We ran DFT-PBEsol on YSc in P-6m2 (+1.2% biaxial strain in the (0001) plane) (remark: doubtful) and found that its average vF is 2.444 10⁵ m/s.
We ran LAK on AgCoRu2 in No. 47 (remark: doubtful) and found that its average vF is 4.510 10⁵ m/s.